Calculated properties

CaCrN (P4_2/mmc); r2SCAN; theoretical band gap 0.00 eV
Sr3TeS2 (C2/m); DD-r2SCANH with spin-orbit coupling; theoretical band gap 3.35 eV
CoAlWO6 (P312); HSE06; theoretical band gap 2.69 eV
(ClO2F)2(Cl2)(ClF3)2 (P-1); HSE06; theoretical band gap 3.39 eV
HgCd(CN)4 (P-43m); HSE06; theoretical band gap 7.47 eV
LuNi2Ge2 (I4/mmm); r2SCAN; theoretical band gap 0.00 eV
IrSbTe (P2_13); r2SCAN+rVV10; theoretical band gap 0.86 eV
TmOBr (P4/nmm); r2SCAN (remark: 4f levels left out); theoretical band gap 5.06 eV
KTl2ScF6 (I4/m); HSE06; theoretical band gap 5.51 eV
SrS (Pm-3m); HSE06; theoretical band gap 2.72 eV; vs experimental value: SrS (Fm-3m): band gap = 4.1 eV (298 K)
Ca2Pb (Fm-3m); HSE06; theoretical band gap 1.02 eV; vs experimental value: Ca2Pb (Pnma): band gap = 0.45 eV (approximate)
La2BiSb (R-3m); HSE06; theoretical band gap 0.00 eV